compound, symmetry, method, formation energy per atom [eV atom⁻¹]
tetragonal AsInPd₅, P4/mmm, DFT-PBEsol, -0.5